First-principles data

crystal	space group	case	functional	remark	Fe defect site moment along the supercell's total magnetic moment [μ_B]
CuAl2	I4/mcm	substitutional iron impurity at the aluminum site (Fe_Al)	DFT-PBEsol	-	2.37
NiAl	Pm-3m	Fe on Ni's site	RPBE	it's magnetic in only some functionals	1.09